| formula | method | remark | segregation energy referenced to the identical defect in bulk Al3Sc (negative values favor segregation) [eV] |
|---|---|---|---|
| diffusion of the pair of substitutional Si and a vacancy on Al sites along the Σ5 (310)[001] symmetric tilt grain boundary in L12 Al3Sc | DFT (PBEsol) | not checked against measurements | -1.51 |